monoclinic ZrTiTe4 (P2/m) | PET-OMat-S (machine-learned potential) (remark: doubtful: it includes the strain energy of another functional's geometry) | formation energy -0.76 eV/atom
hexagonal Ca3Ag3AsP2 (P-6) | r2SCAN (remark: doubtful: it includes the strain energy of another functional's geometry) | formation energy -0.87 eV/atom
hexagonal Hf3Rh3Si2Ge (P-6) | PBEsol | formation energy -1.05 eV/atom
monoclinic HfSnS2Se2 (P2/m), atomically thin sheet, 1-layer | rev-vdW-DF2 | formation energy -0.86 eV/atom
HfZrTiSiO8 (P2) | SevenNet-0 (machine-learned potential) | formation energy -3.07 eV/atom
monoclinic Pt4Ni3 (Cm) | PET-OMat-S (machine-learned potential) | formation energy -0.05 eV/atom
monoclinic Cd6Se3TeS2 (Cm) | PBEsol | formation energy -0.54 eV/atom
orthorhombic Pd2GeSi (Pmc21) | MACE-MPA-0 (machine-learned potential) | formation energy -0.49 eV/atom